Relaxed structures from a DFT study of the reaction H2O* → OH* + H* on Ir(111) precovered with 1.9 (Cp) per nm²

They can include metastable forms and reference structures, such as a clean host or a free molecule. Learned potentials proposed many of the starting structures, and made any amorphous part.

A slab (C15H15Ir150), relaxed in rev-vdW-DF2 with the first 100 atoms held:
180
Lattice="13.643 0 0 -6.8215 11.8152 0 0 0 27.5" pbc="T T F"
Ir 1.364 0.788 6
Ir 4.093 0.788 6
Ir 6.821 0.788 6
Ir 9.55 0.788 6
Ir 12.279 0.788 6
Ir 0 3.151 6
Ir 2.729 3.151 6
Ir 5.457 3.151 6
Ir 8.186 3.151 6
Ir 10.914 3.151 6
Ir -1.364 5.514 6
Ir 1.364 5.514 6
Ir 4.093 5.514 6
Ir 6.822 5.514 6
Ir 9.55 5.514 6
Ir -2.729 7.877 6
Ir 0 7.877 6
Ir 2.729 7.877 6
Ir 5.457 7.877 6
Ir 8.186 7.877 6
Ir -4.093 10.24 6
Ir -1.364 10.24 6
Ir 1.364 10.24 6
Ir 4.093 10.24 6
Ir 6.822 10.24 6
Ir 0 0 8.228
Ir 2.729 0 8.228
Ir 5.457 0 8.228
Ir 8.186 0 8.228
Ir 10.914 0 8.228
Ir -1.364 2.363 8.228
Ir 1.364 2.363 8.228
Ir 4.093 2.363 8.228
Ir 6.822 2.363 8.228
Ir 9.55 2.363 8.228
Ir -2.729 4.726 8.228
Ir 0 4.726 8.228
Ir 2.729 4.726 8.228
Ir 5.457 4.726 8.228
Ir 8.186 4.726 8.228
Ir -4.093 7.089 8.228
Ir -1.364 7.089 8.228
Ir 1.364 7.089 8.228
Ir 4.093 7.089 8.228
Ir 6.821 7.089 8.228
Ir -5.457 9.452 8.228
Ir -2.729 9.452 8.228
Ir 0 9.452 8.228
Ir 2.729 9.452 8.228
Ir 5.457 9.452 8.228
Ir 0 1.575 10.456
Ir 2.729 1.575 10.456
Ir 5.457 1.575 10.456
Ir 8.186 1.575 10.456
Ir 10.914 1.575 10.456
Ir -1.364 3.938 10.456
Ir 1.364 3.938 10.456
Ir 4.093 3.938 10.456
Ir 6.822 3.938 10.456
Ir 9.55 3.938 10.456
Ir -2.729 6.301 10.456
Ir 0 6.301 10.456
Ir 2.729 6.301 10.456
Ir 5.457 6.301 10.456
Ir 8.186 6.301 10.456
Ir -4.093 8.665 10.456
Ir -1.364 8.665 10.456
Ir 1.364 8.665 10.456
Ir 4.093 8.665 10.456
Ir 6.821 8.665 10.456
Ir -5.457 11.027 10.456
Ir -2.729 11.027 10.456
Ir 0 11.027 10.456
Ir 2.729 11.027 10.456
Ir 5.457 11.027 10.456
Ir 1.364 0.788 12.684
Ir 4.093 0.788 12.684
Ir 6.821 0.788 12.684
Ir 9.55 0.788 12.684
Ir 12.279 0.788 12.684
Ir 0 3.151 12.684
Ir 2.729 3.151 12.684
Ir 5.457 3.151 12.684
Ir 8.186 3.151 12.684
Ir 10.914 3.151 12.684
Ir -1.364 5.514 12.684
Ir 1.364 5.514 12.684
Ir 4.093 5.514 12.684
Ir 6.822 5.514 12.684
Ir 9.55 5.514 12.684
Ir -2.729 7.877 12.684
Ir 0 7.877 12.684
Ir 2.729 7.877 12.684
Ir 5.457 7.877 12.684
Ir 8.186 7.877 12.684
Ir -4.093 10.24 12.684
Ir -1.364 10.24 12.684
Ir 1.364 10.24 12.684
Ir 4.093 10.24 12.684
Ir 6.822 10.24 12.684
Ir 2.733 0.003 14.9
Ir 5.463 0.018 14.917
Ir 8.194 0.004 14.896
Ir 10.921 0.002 14.915
Ir 1.371 2.359 14.904
Ir 4.099 2.364 14.912
Ir 6.81 2.356 14.909
Ir 9.566 2.361 14.916
Ir 12.266 2.353 14.909
Ir -2.725 4.739 14.907
Ir -0.001 4.724 14.892
Ir 2.75 4.72 14.912
Ir 5.452 4.716 14.902
Ir 8.186 4.731 14.905
Ir -4.089 7.093 14.912
Ir -1.381 7.083 14.904
Ir 1.364 7.09 14.893
Ir 4.098 7.089 14.893
Ir 6.831 7.085 14.903
Ir -2.742 9.446 14.911
Ir -5.442 9.45 14.915
Ir -0.002 9.454 14.894
Ir 2.737 9.463 14.898
Ir 5.465 9.469 14.916
Ir 6.809 11.809 14.91
Ir 8.175 1.58 17.05
Ir 6.842 3.952 17.049
Ir -1.325 8.68 17.046
Ir 0.024 1.596 17.05
Ir 2.704 1.562 17.147
Ir 9.548 3.925 17.053
Ir -1.343 3.955 17.07
Ir 1.337 3.961 17.053
Ir 0.019 6.298 17.07
Ir 2.724 6.324 17.076
Ir 5.449 6.317 17.069
Ir 4.092 8.627 17.057
Ir 1.357 8.657 17.08
Ir 6.805 8.668 17.054
Ir -5.446 11.034 17.068
Ir -2.726 11.015 17.057
Ir 0.012 11.012 17.07
Ir 2.703 11.009 17.144
Ir 8.16 6.288 17.155
Ir 5.476 1.556 17.278
Ir 10.908 1.601 17.275
Ir 4.081 3.97 17.265
Ir -2.707 6.283 17.273
Ir -4.099 8.689 17.274
Ir 5.473 11.006 17.274
C 3.216 1.86 19.193
C 8.679 6.583 19.199
C 3.206 11.301 19.194
C 10.226 0.966 19.274
C 4.599 1.294 19.276
C 11.632 1.267 19.314
C 5.559 2.364 19.315
C 3.405 3.343 19.268
C 4.809 3.651 19.311
C 10.059 6.01 19.276
C -2.617 7.073 19.314
C 8.877 8.064 19.277
C -3.361 8.364 19.315
C 4.584 10.726 19.273
C 5.552 11.789 19.315
H 4.787 0.299 19.682
H 9.455 1.625 19.678
H 2.629 3.999 19.664
H 5.224 4.559 19.747
H 10.242 5.012 19.678
H -1.62 6.986 19.747
H 8.105 8.721 19.682
H 4.76 9.725 19.669
H 2.448 1.418 19.84
H 12.058 2.169 19.755
H 6.552 2.282 19.756
H 7.91 6.141 19.846
H -2.935 9.267 19.753
H 2.431 10.853 19.828
H 6.545 11.701 19.757
